Q: What does TM give for Ga6PAs5 in Pmm2, No. 25?
A: The calculated largest Eg near the Fermi energy is 0.971 eV and the calculated electronic gap between occupied and empty levels is 0.971 eV.

Q: What does SevenNet-0 (machine-learned potential) give for Co10NiCu in P3m1?
A: The heat of formation is 0.0 eV atom⁻¹.

Q: What does DD-PBE0 give for SnS2 (tin disulfide) in Fd-3m, No. 227?
A: The calculated largest Eg near the Fermi energy is 2.182 eV and the calculated electronic gap between occupied and empty levels is 2.182 eV.
As measured, SnS2 (P-3m1) has a band gap of 2.21 eV (single crystal, grown by chemical vapor transport).

Task: estimate the LAK result for the Al(Sn) defect in SnGe3 in R-3m, No. 166 (sublattice concentration 1/8).
Answer: ΔE_sub 0.1 eV

Task: estimate the HSE06 hybrid DFT result for the (110) surface plane of Sc2S in P4/nmm, No. 129 (10.2 Å slab).
Answer: WF 3.0 eV

Q: What does HISS give for the Br(O) defect (next to 1 Ge) in Bi2Ge3O9 in P6_3/m, No. 176 (sublattice concentration 1/18)?
A: The calculated electronic gap between occupied and empty levels is 2.284 eV, the total spin moment ms of the cell is 1 μ_B and the highest spin magnetic moment among all atomic sites is 0.160 μ_B.

Task: estimate the PBEsol+DMFT result for antiperovskite Mn4N in Pm-3m.
Answer: highest long-lived on-site d-electron moment in the paramagnetic (PM) phase 3.868 μ_B and largest instantaneous d-shell magnetic moment 3.958 μ_B

Task: estimate the PET-OMat-S (machine-learned potential) result for Zr3TaW8 in P3m1.
Answer: bulk modulus K 209 GPa

Q: What does PBEsol+D3 give for the Ga(Zn) defect in ZnAl2Te4 (zinc aluminum telluride) in P-42m, No. 111 (sublattice concentration 1/4) (remark: doubtful)?
A: The total spin moment ms of the cell is 0.001 μ_B and the highest spin magnetic moment among all atomic sites is 0.000 μ_B.

Task: estimate the r2SCAN meta-GGA result for the Pt(i)⁰ defect in PtGaAl4 in Fddd, No. 70 (24-atom supercell, elemental reference states).
Answer: formation energy E_f -0.6 eV

Q: What does r2SCAN meta-GGA give for vanadium replacing Ti (next to 8 Rh and 4 Ti) in Ti3IrRh2 in P4/mmm, No. 123 (sublattice concentration 1/12)?
A: The ΔE_sub is 0.8 eV.

Task: estimate the vdW-DF-C09 result for a (110)-oriented film of MnFeAl2 (thickness ≈ 8 Å).
Answer: WF 4.5 eV

Q: What does WC give for the Vac(O)⁰ defect in MgZnO2 in I-42d, No. 122 (32-atom supercell at +0.75% equibiaxial strain parallel to (001), pure elements as reservoirs) (remark: doubtful: it includes the strain energy of another functional's geometry)?
A: The formation energy E_f is 4.9 eV.

Q: What does PET-OMat-S+D3(BJ) (machine-learned potential) give for Ba4Li3AgHf2S10 in P1, No. 1?
A: The heat of formation is -1.8 eV atom⁻¹.

Task: estimate the DFT (PBEsol) result for the (10-10) surface plane of La2CrAl3 in P6_3/mmc, No. 194 (14.8 Å slab).
Answer: specific surface energy 1.1 J/m²

Task: estimate the vdW-DF2 result for the (010) surface plane of CdHg2SeTe2 in Cmc2_1, No. 36 (11.7 Å slab).
Answer: calculated band-gap energy 0.4 eV